DFT results

amorphous ternary oxide containing indium and gallium in a mole ratio of 1 to 1, O atom (bonded to 2 In and 2 Ga; 3.39 Å from the defect) at an O vacancy holding one H (charge -1; as H on metal; the missing O was bonded to 1 In and 2 Ga; nearest metals In at 1.5 Å, Ga at 1.7 Å, Ga at 2.7 Å, Ga at 3.5 Å and In at 3.7 Å) by DFT (r2SCAN) (remark: such values missed their lab check; a learned potential made the glass; metals trap two of the electrons, and in HSE06 such forms are almost never as stable as charge +1) -> ¹⁷O C_Q 3.42 MHz, quadrupolar asymmetry 0.64
MeSH adsorbed on bare C54-TiSi2(001), coverage 0.64 per nm², intact by r²SCAN+rVV10 (remark: not checked against measurements; the thin slab distorts; the surface is metastable, as it has a lower form) -> adsorption energy, negative when adsorption is favourable -1.17 eV
InGaZnO4 in a low-density amorphous state at 5.53 g/cm³, In atom (with a share of the trapped electrons; neighbours O at 2.14, 2.20, 2.20 and 2.47 Å; nearest metal Ga at 2.60 Å; 1.71 Å from the defect) at an O vacancy (charge 0; the missing O was bonded to 1 In and 2 Ga; nearest metals Ga at 1.5 Å, In at 1.7 Å, Ga at 2.5 Å, Zn at 3.3 Å and In at 3.4 Å) by DFT (r2SCAN) (remark: a learned potential made the glass) -> increase in s-electron count within the atomic sphere relative to the same atom without the defect 0.11
H3PO4-mediated Si–O bond hydrolysis in Si(OH)2F–OSiH3 (SiO2 cluster model) in water, microsolvated by 3 extra waters, 1 mol/L etchant, associative route by r²SCAN-D4/SMD//B3LYP-D4 (remark: this method missed its lab check; the change with temperature is unreliable) -> base-10 logarithm of the per-bond Eyring rate in s⁻¹ at 80 °C and an etchant concentration of 1 mol L⁻¹ 4.1, base-10 logarithm of the per-bond Eyring rate in s⁻¹ at 160 °C and an etchant concentration of 1 mol L⁻¹ 3.8
gas-phase reaction HfCp2Cl2 + Si(OH)(NH2)3 → Hf(OSi(NH2)3)CpCl2 + CpH, second reactant: a molecular model of a silanol on nitride; surface modeled: silicon nitride by ωB97X-D3(BJ) (remark: another of the model's groups binds in the highest saddle, which may lie too low) -> ΔS‡(298 K, 1 bar) relative to separated reactants on the singlet surface -219.3 J/(mol K), ZPVE term in the enthalpy barrier for the singlet channel with respect to infinitely separated reactants -5.6 kJ/mol
adsorbate-free (0001) surface of alpha-phase Al2O3, etch step SF4(g) → F (on 1 Al) + SF3 (near the surface, with no covalent bond to it), where the SF3 is held as a cation (SF4 breaking its S-F bond), 1.37 nm² surface cell by r²SCAN+rVV10 (remark: not checked against measurements) -> kinetic barrier from the starting point of the reaction pathway 0.13 eV, relative TS energy (separated reactants = 0) -1.83 eV, back-reaction barrier 0.16 eV
Si-N cleavage reaction in the SiN_x wet etch by aqueous HCl (model cluster Si(NHSiH3)2(OH)-NHSiH3), 1 M pre-complexed etchant, +3 explicit H2O, associative route by r²SCAN-D4/SMD//B3LYP-D4 (remark: this method missed its lab check) -> reactant-complex free energy at 25 °C, referenced to the free reactants 5.4 kJ/mol, ΔG of TS1 for Si-Cl bond formation at 25 °C with respect to the separate reactants 47.7 kJ/mol, ΔG(INT) vs. separated reactants (adduct, 25 °C) 42.7 kJ/mol, Gibbs energy at 25 °C of the second transition state, where the silicon–nitrogen bond breaks, referenced to infinitely separated reactants 52.2 kJ/mol, Gibbs free energy of the product complex relative to the separated reactants at 25 °C 18.1 kJ/mol
α-quartz SiO2 (space group P3_221), pair made of Sn substituting for Si and B substituting for Si, charge 0, spin 1/2, about C1 symmetry, nucleus: Sn with 4 O at 1.90 to 1.97 Å, part of the defect, 1.97 Å from the atom with the most spin by hybrid DFT (HSE06) (remark: the isotropic part lacks core polarization) -> a_iso(¹¹⁹Sn) 210 MHz, axial hyperfine parameter b(¹¹⁹Sn) in A∥ = a + 2b -9.82 MHz
tin cluster (n = 3) on a monolayer MoS2 support, most stable cluster geometry obtained, surface reaction not included by rev-vdW-DF2 (remark: the same calculation in r2SCAN+rVV10 missed its lab check) -> average adatom–adatom binding energy per atom of the cluster, isolated-adatom reference (positive = attractive) 1.13 eV, energy to remove one atom from the cluster as an isolated adatom 1.73 eV
carbon-depositing step CH3C* → CH3* + C* on the (211) face of iridium by rev-vdW-DF2 (remark: not checked against measurements) -> ΔE_r (each adsorbed species calculated separately) 0.29 eV
Cr-doped polar orthorhombic ZrO2 (Pca2₁) with Cr on 18.8% of cation sites and charge-compensating vacancies on 4.69% of O sites, stress-free, Zr26Cr6O61 SQS supercell, one configuration by DFT-PBEsol (remark: not checked against measurements) -> average high-frequency dielectric constant ε_∞ 5.83
non-crystalline In2O3, O atom (bonded to 3 In; 2.86 Å from the defect) at interstitial H (charge -1; as a hydroxyl; nearest metals In at 2.6 Å, In at 2.6 Å, In at 2.8 Å, In at 2.9 Å and In at 3.0 Å) by LAK on r²SCAN geometries (remark: such values missed their lab check; a learned potential made the glass; it may ionize in a larger cell; metals trap two of the electrons, and in HSE06 such forms are almost never as stable as charge +1; includes a lasting rearrangement of the glass) -> ¹⁷O C_Q 5.28 MHz
the gas-phase dissociative electron attachment e⁻ + Ge(GeH3)Cl3 → Ge(GeH3)Cl2⁻ + Cl by PBE0-D3(BJ)//ωB97X-D3(BJ) (remark: not checked against measurements) -> E_th (thermochemical, 0 K) 0.80 eV
[Zn(H2O)6]²⁺ + C3H4N2 ⇌ [Zn(C3H4N2)(H2O)5]²⁺ + H2O in water, ligand, in any protonation state: pyrazole by LC-ωPBE-D3(BJ)/SMD//B3LYP-D4 with no outer waters (remark: the same calculation in ωB97M-V/SMD missed its lab check; the method's mean absolute error on like measurements is 8.8 log units) -> log10 K_assoc at T = 25 °C 2.8
V–In pair (neutral atoms, isolated), zero of energy at infinitely separated atoms, lowest electronic state obtained by scalar-relativistic CCSD(T) (remark: not checked against measurements) -> pair interaction energy at an interatomic distance of 0.7 Å 589.6 eV, pair interaction energy at an interatomic distance of 0.8 Å 356.4 eV, pair interaction energy at an interatomic distance of 0.9 Å 227.0 eV, pair interaction energy at an interatomic distance of 1 Å 149.7 eV, pair interaction energy at an interatomic distance of 1.1 Å 100.8 eV, pair interaction energy at an interatomic distance of 1.2 Å 68.28 eV
amorphous 1:2:1 indium-gallium-zinc oxide, O atom (of those within 4 Å) whose 1s level changes most at an O vacancy (charge 0) by HSE06 ΔSCF on r²SCAN geometries (remark: not checked against measurements; a learned potential made the glass; some sites include a lasting rearrangement of the glass) -> mean O 1s core-level binding-energy shift over 16 sites (relative to the O mean in the defect-free film) -0.25 eV, lowest O 1s core-level shift among 16 sites, relative to the mean O 1s binding energy of the defect-free film -1.20 eV, O 1s core-level binding energy shift relative to the O average in the defect-free film (maximum over 16 sites) 0.67 eV, site-to-site variation (1σ) in the O 1s core-level shift across 16 sites 0.63 eV, average O 1s BE shift for the 4 sites with 2 Ga and 1 Zn nearest neighbors (vs. the O mean in the defect-free film) 0.10 eV, O 1s XPS binding-energy shift from the element's average in the defect-free film (mean over the 4 sites with a bonding environment of 1 In, 1 Ga and 1 Zn) -0.87 eV
reaction Co(acac)3* + H* → Co(acac)2* + Hacac* on Al/Co-terminated CoAl(110), Hacac: acetylacetone (enol), acac: acetylacetonate by rev-vdW-DF2 (remark: DFT didn't follow the whole path) -> TS Co···O distance (bond cleavage) 2.22 Å, O···H distance in the TS geometry (bond making) 1.28 Å, rigid-slab imaginary frequency at the first-order saddle point, given as a positive number 1259 1/cm, net adsorbate charge at the transition state from Bader analysis -2.27 e, change in forward activation energy on including zero-point energy -0.05 eV
β-Ga2O3:W (C2/m, [W] = 6.3×10²⁰ cm⁻³, on 1.67% of Ga sites), charge-neutral periodic doping, site bonded to 6 oxygen atoms, cell fixed to the undoped r2SCAN lattice, dopant site symmetry m, no spin-orbit interaction by TASK on r²SCAN geometries (remark: not checked against measurements) -> mean energy of the minority-spin W d level in the conduction band (above the valence band edge) 7.23 eV, bottom of the minority-spin W d level in the conduction band (above the valence band edge) 6.88 eV, top of the minority-spin W d level in the conduction band (above the valence band edge) 7.58 eV, occupancy f of the W-d level in the CB (minority spin) 0.0 %, share on W of the minority-spin W d level in the conduction band 44 %
α-CaF2, pair made of a Ca vacancy defect and Cu substituting for Ca, at the energy minimum of the migration path by DFT (r2SCAN) (remark: a rival form or path lies close; the supercell may bias an open shell's anisotropy; not checked against measurements) -> lowest principal value of the elastic dipole tensor for q = -2, E_F = E_VBM (positive = expansive) 3.7 eV, P_2 (principal elastic dipole components ordered P_1 ≤ P_2 ≤ P_3, positive = expansive), q = -2, E_F = E_VBM 4.3 eV, largest principal elastic dipole component, q = -2, Fermi level referenced to and set at the VBM (positive sign for lattice dilation) 11.3 eV
the gas-phase dissociative ionization e⁻ + OsI2 → OsI⁺ + I + 2 e⁻ by r²SCAN-D4//ωB97X-D3(BJ) (remark: not checked against measurements; includes a large, rough spin-orbit shift) -> E_th (thermochemical, 0 K) 11.18 eV
[TiCl3(OH)(H2O)2] species in an aqueous medium, distorted octahedral coordination, spin singlet by ωB97M-V/SMD//B3LYP-D4 with no outer waters -> lowest Ti–Cl WBI 0.74, greatest Wiberg index W(Ti–Cl) 0.93, WBO(Ti–OH) 1.22, smallest Ti–O(water) Wiberg bond index (WBI) 0.28, maximum Ti–OH₂ Wiberg bond index 0.29
ScAl3 (space group Pm-3m), free-standing 0.71 nm thick (111) film, 3 atomic layers thick, top surface covered by an ordered fluorine overlayer at 3.5 atoms nm⁻² by RPBE on rescaled r²SCAN geometries -> N(E_F) per atom of the conductor 0.435 states/(eV atom)
the gas-phase dissociation YCl3(AsH3) → YCl3 + AsH3 by ωB97M-V//ωB97X-D3(BJ) (remark: not checked against measurements) -> bond dissociation energy (BDE) at 0 K 0.71 eV
clean Al(111) surface, O atom (bonded to C, and to Al of the surface; accepting an H bond from O) of intact adsorbed acetylacetone (enol), coverage 0.91 × 10¹⁴ cm⁻² by r²SCAN ΔSCF on r²SCAN+rVV10 geometries (remark: not checked against measurements) -> core-level O 1s binding-energy shift (relative to O bonded to C in gaseous Hacac, after adding the adsorbate-free surface's work function) -1.73 eV, initial-state part of the O 1s shift (relative to O bonded to C in gaseous Hacac, after adding the adsorbate-free surface's work function) 0.58 eV, final-state (screening) part of the O 1s shift (relative to O bonded to C in gaseous Hacac, after adding the adsorbate-free surface's work function) -2.31 eV